DFT results

HSE06 predicts that the (100) surface of CsNaTe (P4/nmm) (13.1 Å film) has a mean distance to the nearest neighbour of 3.298 Å, a distance between the film's outermost nuclei of 10.60 Å and a shortest distance between two atoms of 2.980 Å.
r2SCAN predicts that Cu2SnP2(10-11) (P-3m1, trigonal) (film thickness 11.8 Å) has a mean distance to the nearest neighbour of 2.376 Å, a distance between the film's outermost nuclei of 9.713 Å and a shortest distance between two atoms of 2.270 Å.
r2SCAN predicts that the (010) surface of Ba2RuO2Se2 (C2/m) (10.0 Å film) has a mean distance to the nearest neighbour of 2.255 Å, a distance between the film's outermost nuclei of 8.634 Å and a shortest distance between two atoms of 1.795 Å.
r2SCAN gives Sc2PBi(11-20) (P6_3/mmc, hexagonal) (film thickness 9.4 Å) a mean distance to the nearest neighbour of 2.675 Å, a distance between the film's outermost nuclei of 8.472 Å and a shortest distance between two atoms of 2.555 Å.
PBEsol gives a (11-20) film of Zr3O (about 11 Å thick, with Sn for the outermost Zr) a mean distance to the nearest neighbour of 2.242 Å, a height between the outermost atoms of 10.27 Å and a distance from a replaced site to the nearest atom of the rest of the film of 2.392 Å.
r²SCAN+rVV10 gives a nanosheet of MnC2O6 (R-3, rhombohedral) (layer number N = 1) a mean distance to the nearest neighbour of 1.349 Å, a height between the outermost atoms of 2.178 Å and a lattice constant a of 4.554 Å.
r2SCAN predicts that Ir2BiO6(11-20) (P-31m, trigonal) (film thickness 5.3 Å) (remark: not the ground state) has a mean distance to the nearest neighbour of 1.941 Å, a distance between the film's outermost nuclei of 4.591 Å and a shortest distance between two atoms of 1.878 Å.
r2SCAN gives YGa4(100) (Imma, orthorhombic) (film thickness 8.8 Å) a mean distance to the nearest neighbour of 2.719 Å, a distance between the film's outermost nuclei of 7.171 Å and a shortest distance between two atoms of 2.559 Å.